Calculated properties

Formula, Space group, System, Theory, Remark, Result
CsRb₂BiF₆, #146, -, HSEsol, -, C33 21.02 GPa; C44 9.05 GPa; ν (Hill average) 0.338; longitudinal sound velocity vl (polycrystalline) 2.745 km/s; transverse elastic wave velocity in the polycrystal 1.357 km/s; Debye temperature ΘD from the average sound velocity 159.5 K
ZnV2O6, C2, +5.4% shear strain between [010] and [001], PBEsol, -, lowest q = 0 optical phonon frequency ν_opt (minus sign if imaginary) 52.71 cm⁻¹; direction-averaged optical dielectric constant 4.615; long-wavelength index of refraction (isotropic average) 2.148
BeSnPAs, I212121, -, PET-OMat-S (machine-learned potential), -, lowest q = 0 optical phonon frequency ν_opt (minus sign if imaginary) 89.81 cm⁻¹; directionally averaged lattice thermal conductivity κL at 300 K 21.55 W m⁻¹ K⁻¹; average lattice thermal conductivity of the isotopically pure crystal at 300 K 22.88 W m⁻¹ K⁻¹
KRbIn₂As₂O, #8, -, LDA, doubtful: it includes the strain energy of another functional's geometry, formation energy from the elements -0.8 eV/atom
B₇N₄P₃, #119, -, PET-OMat-S (machine-learned potential), -, "lowest q = 0 optical phonon frequency ν_opt (minus sign if imaginary) 182.4 cm⁻¹; directionally averaged lattice thermal conductivity κL at 300 K 91.54 W m⁻¹ K⁻¹; κL (⊥ c, 300 K) 112.3 W m⁻¹ K⁻¹; average lattice thermal conductivity of the isotopically pure crystal at 300 K 98.69 W m⁻¹ K⁻¹"
rhombohedral LaFeO3, R-3c, -, AM05, -, calculated E_gap 0.0 eV
Ta₃Mo₂Co, #123, -, HSE12, without LO-TO splitting, highest optical phonon frequency at Γ 268 cm⁻¹
Sr₂TiNbO₆, #87, uniaxially strained by +2% along [110], BLYP, -, DOS within ~0.2 eV of EF 0.226 states/eV per atom
Mo₂Ru₂CoIrSi₆, #42, -, optB86b-vdW, -, DOS within ~0.4 eV of EF 0.451 states/eV per atom
CsSrH2F, P4/mmm, -, r2SCAN, -, electron effective mass 0.46 m0
Sc3Si, Pm-3m, -, HSE06, -, V/N 20 Å³ per atom
Nb₈NiRu₃, #12, -, r2SCAN, -, calculated density 9.321 g/cm3; mean NN distance 2.736 Å; lattice parameter a 9.075 Å; lattice parameter b 9.038 Å; lattice constant c 5.304 Å; β angle of the conventional unit cell 115.2 °
A15 V₃Sb, -, -, MACE-MPA-0 (machine-learned potential), -, formation energy from the elements -0.2 eV/atom
LiInSSe, I212121, -, PBEsol, -, V/N 24 Å³ per atom
Cd4Hg2S4TeSe, P1, -, rev-vdW-DF2, doubtful: it includes the strain energy of another functional's geometry, formation energy referenced to the Cm phases of Cd₂HgS₂Te and Cd₂HgS₂Se 1.947 meV atom⁻¹
Ga₂Al₂BAs₅, #160, biaxially strained by +1.5% in the (101̄0) plane, PET-OMat-S+D3(BJ) (machine-learned potential), -, ΔE vs. the undeformed cell 4.549 meV atom⁻¹; average in-plane stress (σxx + σyy)/2 (tensile > 0) 2.281 GPa
TaBrCl, P3m1, -, r2SCAN+rVV10, -, DOS within ~0.2 eV of EF 0.377 states/eV per atom; mean Fermi speed 5.837 10⁵ m/s
Nb₄Co₄Ga₂BiSb, #82, -, HSEsol, -, calculated minimum vertical band gap 1.306 eV
Ta₄MoW₅, #123, -, PET-OMAD-S (machine-learned potential), -, formation energy from the elements -0.1 eV/atom
barium molybdate(VI) (BaMoO₄), #11, -, HSE06+BSE, -, exciton binding energy (lowest direct state) 2.432 eV; EX (lowest bright state) 4.167 eV; index of refraction n at a wavelength of 589 nm accounting for electron-hole attraction 1.916
CoPtAl₂, #26, in the unit cell of CoCuAl₂, HSE06, -, DOS within ~0.2 eV of EF 0.201 states/eV per atom; near-EF spin polarization 24.54 %; maximum local spin moment 1.533 μB
Ta₅Mo₂, #166, -, r2SCAN, doubtful: two programs disagree under PBEsol, lattice constant c 19.56 Å
LiLu₂AuO₂Te₂, #115, -, r2SCAN0, -, calculated minimum vertical band gap 2.595 eV
LiZn₂InO₄, #121, -, PBEsol, doubtful, direction-averaged optical dielectric constant 4.755; long-wavelength index of refraction (isotropic average) 2.181
ZrSn2Se6, P-3m1, on the lattice of ZrPt2Se6, HSE06+D3(BJ), -, lowest q = 0 optical phonon frequency ν_opt (minus sign if imaginary) 47.82 cm⁻¹
K₂ZrCl₂I₄, #12, -, GW (G0W0 from PBEsol), -, calculated minimum vertical band gap 3.606 eV
BaScZn₄, #47, -, r2SCAN, -, formation energy from the elements -0.2 eV/atom
Pb₂SrS₃, #71, in the unit cell of Ba₂SrS₃, r2SCAN, -, lowest q = 0 optical phonon frequency ν_opt (minus sign if imaginary) -96.76 cm⁻¹
Zr2Cd, I4/mmm, -, SG4, -, DOS within ~0.2 eV of EF 0.853 states/eV per atom; mean Fermi speed 3.395 10⁵ m/s
NaOsF6, R-3m, -, HSE06, -, formation energy from the elements -2.2 eV/atom
aluminium monosulfide (AlS), #166, -, r2SCAN+rVV10, -, V/N 22 Å³ per atom
KAgBr₂, #129, -, r2SCAN+D3(BJ)-ATM, -, direction-averaged optical dielectric constant 3.221; long-wavelength index of refraction (isotropic average) 1.795; optical anisotropy Δn (ne − no) -0.056